DFT results

SiC (polytype 3C, space group F-43m, dopant N, C-site dopant occupancy 6.25%, concentration 3.0×10²¹ cm⁻³), neutral dopants on a regular lattice, r2SCAN cell of the dopant-free crystal, SOC off; TASK on r2SCAN geometries (remark: not checked against measurements); scattering potential of the dopant for conduction electrons (product of cell volume and r.m.s. matrix element, wave vector change 1.44 Å⁻¹, 0.00 eV from the band edge): 37 eV Å³
GaAs (F-43m) at 6.25% Sn occupancy of the Ga site (1.4×10²¹ Sn atoms per cm³), neutral dopants on a regular lattice, r2SCAN cell of the dopant-free crystal, SOC off; DFT-r2SCAN (remark: not checked against measurements); scattering potential of the dopant for conduction electrons (product of cell volume and r.m.s. matrix element, wave vector change 1.11 Å⁻¹, 0.41 eV from the band edge): 46 eV Å³
diamond-cubic Si (Fd-3m) with 3.12% of its atoms replaced by Te (1.5×10²¹ cm⁻³), neutral dopants on a regular lattice, r2SCAN cell of the dopant-free crystal, SOC off; HSE06 on r2SCAN geometries (remark: not checked against measurements); scattering potential of the dopant for conduction electrons (product of cell volume and r.m.s. matrix element, wave vector change 1.15 Å⁻¹, 0.13 eV from the band edge): 84 eV Å³
diamond-cubic Ge (Fd-3m) with 3.12% of its atoms replaced by As (1.4×10²¹ cm⁻³), non-SOC calculation, ordered array of neutral impurities, host at its undoped r2SCAN lattice constants, conduction band edge defined at L; HSE06 on r2SCAN geometries (remark: not checked against measurements); scattering potential of the dopant for conduction electrons (product of cell volume and r.m.s. matrix element, wave vector change 1.11 Å⁻¹, 0.03 eV from the band edge): 64 eV Å³
3C-SiC:P (F-43m, 1.56% of C sites, [P] = 7.6×10²⁰ cm⁻³), neutral dopants on a regular lattice, r2SCAN cell of the dopant-free crystal, SOC off; TASK on r2SCAN geometries (remark: not checked against measurements); scattering potential of the dopant for conduction electrons (product of cell volume and r.m.s. matrix element, wave vector change 1.44 Å⁻¹, 0.00 eV from the band edge): 84 eV Å³
Si:Sn (Fd-3m, [Sn] = 7.7×10²⁰ cm⁻³, 1.56% of Si sites), neutral dopants on a regular lattice, r2SCAN cell of the dopant-free crystal, SOC off; TASK on r2SCAN geometries (remark: not checked against measurements); scattering potential of the dopant for conduction electrons (product of cell volume and r.m.s. matrix element, wave vector change 0.58 Å⁻¹, 0.04 eV from the band edge): 15 eV Å³
InGaZnO4 (space group R3m) doped with 3.1×10²¹ cm⁻³ Se on 6.25% of the O sites, crystal with Ga and Zn in separate layers, periodic array of neutral dopants, site beside 1 Ga and 3 Zn, at the undoped r2SCAN lattice, site symmetry 3m, no spin-orbit coupling; TASK on r2SCAN geometries (remark: not checked against measurements; another form is close in energy, and other methods may prefer it); scattering potential of the dopant for conduction electrons (product of cell volume and r.m.s. matrix element, wave vector change 1.12 Å⁻¹, 2.69 eV from the band edge): 69 eV Å³
bulk SnO2 (P42/mnm) in which Zr substitutes for 4.17 mol% of the Sn (dopant density 1.1×10²¹ cm⁻³), neutral dopants on a regular lattice, r2SCAN cell of the dopant-free crystal, SOC off; LAK on r2SCAN geometries (remark: not checked against measurements); scattering potential of the dopant for conduction electrons (product of cell volume and r.m.s. matrix element, wave vector change 0.65 Å⁻¹, 1.50 eV from the band edge): 62 eV Å³
SiC (polytype 3C, space group F-43m, dopant Sb, C-site dopant occupancy 3.12%, concentration 1.5×10²¹ cm⁻³), neutral dopants on a regular lattice, r2SCAN cell of the dopant-free crystal, SOC off; HSE06 on r2SCAN geometries (remark: not checked against measurements); scattering potential of the dopant for conduction electrons (product of cell volume and r.m.s. matrix element, wave vector change 1.44 Å⁻¹, 0.00 eV from the band edge): 140 eV Å³
monoclinic β-Ga2O3 (C2/m) with 8.33% of the Ga atoms replaced by Al (3.2×10²¹ cm⁻³), ordered array of neutral impurities, 6 nearest-neighbor O, pure host's r2SCAN lattice, local symmetry Cs, spin-orbit coupling neglected; TASK on r2SCAN geometries (remark: not checked against measurements; another form is close in energy, and other methods may prefer it); scattering potential of the dopant for conduction electrons (product of cell volume and r.m.s. matrix element, wave vector change 0.87 Å⁻¹, 1.74 eV from the band edge): 24 eV Å³
InGaZnO4 (space group R3m) with 6.25% Al substitution on the Zn sublattice (7.7×10²⁰ cm⁻³), crystalline, separate Ga and Zn layers, periodic dopants (q = 0), undoped r2SCAN cell, w/o SOC; TASK on r2SCAN geometries (remark: not checked against measurements); scattering potential of the dopant for conduction electrons (product of cell volume and r.m.s. matrix element, wave vector change 0.60 Å⁻¹, 1.09 eV from the band edge): 3 eV Å³
InGaZnO4 (space group R3m) doped with 1.4×10²¹ cm⁻³ Hf on 11.1% of the Ga sites, crystalline, separate Ga and Zn layers, periodic dopants (q = 0), undoped r2SCAN cell, w/o SOC; DFT-r2SCAN (remark: not checked against measurements); scattering potential of the dopant for conduction electrons (product of cell volume and r.m.s. matrix element, wave vector change 0.73 Å⁻¹, 1.51 eV from the band edge): 43 eV Å³
heavily doped SiGe (F-43m) with 0.926% substitution of Ge by C ([C] = 2.2×10²⁰ cm⁻³), chemically ordered alloy, periodic neutral impurities, r2SCAN lattice of the undoped host, spin-orbit coupling neglected; TASK on r2SCAN geometries (remark: not checked against measurements); scattering potential of the dopant for conduction electrons (product of cell volume and r.m.s. matrix element, wave vector change 0.38 Å⁻¹, 0.00 eV from the band edge): 110 eV Å³
β-Ga2O3 (C2/m) with Cl on 2.78% of the O sites (1.6×10²¹ cm⁻³), periodic array of neutral dopants, site beside 3 Ga (1 of them tetrahedral), at the undoped r2SCAN lattice, site symmetry m, no spin-orbit coupling; HSE06 on r2SCAN geometries (remark: not checked against measurements); scattering potential of the dopant for conduction electrons (product of cell volume and r.m.s. matrix element, wave vector change 0.67 Å⁻¹, 1.21 eV from the band edge): 34 eV Å³
hexagonal ZnO (P63mc) with Ga substituting for 2.78% of the Zn atoms (1.2×10²¹ cm⁻³), neutral dopants on a regular lattice, r2SCAN cell of the dopant-free crystal, SOC off; LAK on r2SCAN geometries (remark: not checked against measurements); scattering potential of the dopant for conduction electrons (product of cell volume and r.m.s. matrix element, wave vector change 0.60 Å⁻¹, 1.05 eV from the band edge): 44 eV Å³
In2O3 (Ia-3) with Lu on 3.12% of the In sites (9.5×10²⁰ cm⁻³), periodic array of neutral dopants, site beside 6 O, at the undoped r2SCAN lattice, site symmetry 2, no spin-orbit coupling; TASK on r2SCAN geometries (remark: not checked against measurements; another form is close in energy, and other methods may prefer it); scattering potential of the dopant for conduction electrons (product of cell volume and r.m.s. matrix element, wave vector change 0.62 Å⁻¹, 1.21 eV from the band edge): 54 eV Å³